Task: estimate the LAK on r²SCAN geometries result for an In atom (bonded to 5 O; to 6 O without the defect; 3.53 Å from the defect) at interstitial H (charge +1; as a hydroxyl; nearest metals Zn at 2.5 Å, In at 2.6 Å, Ga at 2.9 Å, Zn at 2.9 Å and Zn at 3.1 Å) in amorphous InGaZnO₄ generated with a cooling rate of 3 K/ps (remark: such values missed their lab check, which had only other elements; a learned potential made the glass; includes a lasting rearrangement of the glass).
Answer: quadrupole coupling C_Q of ¹¹⁵In 342 MHz

Q: What does LAK on r²SCAN geometries give for an In atom (with a share of the trapped electrons; neighbours O at 2.15, 2.18, 2.19 and 2.20 Å; nearest metal In at 2.97 Å; 2.79 Å from the defect) at interstitial H (charge -1; as a hydroxyl; nearest metals In at 2.5 Å, In at 2.7 Å, In at 2.7 Å, In at 2.7 Å and In at 2.8 Å) in amorphous In-Ga mixed oxide with a molar In-to-Ga ratio of 3:1 (remark: such values missed their lab check, which had only other elements; a learned potential made the glass; it may ionize in a larger cell; metals trap two of the electrons, and in HSE06 such forms are almost never as stable as charge +1)?
A: The quadrupole coupling C_Q of ¹¹⁵In is 257 MHz and the field-gradient asymmetry η is 0.22.

Task: estimate the r²SCAN result for an In atom (bonded to 6 O; 3.54 Å from the defect) at interstitial H (charge +1; as a hydroxyl; nearest metals In at 2.6 Å, In at 2.6 Å, In at 2.6 Å, In at 3.1 Å and In at 3.5 Å) in am-In₂O₃ (remark: such values missed their lab check, which had only other elements; a learned potential made the glass).
Answer: quadrupole coupling C_Q of ¹¹⁵In 136 MHz and field-gradient asymmetry η 0.58

Task: estimate the LAK on r²SCAN geometries result for an In atom (bonded to 4 O; to 5 O without the defect; 2.49 Å from the defect) at an O vacancy (charge +2; the missing O was bonded to 1 In and 2 Ga; nearest metals Ga at 2.3 Å, In at 2.5 Å, Ga at 2.6 Å, In at 3.1 Å and In at 3.6 Å) in amorphous In-Ga-Zn oxide (In:Ga:Zn = 2:1:1) (remark: such values missed their lab check, which had only other elements; a learned potential made the glass).
Answer: quadrupole coupling C_Q of ¹¹⁵In -163 MHz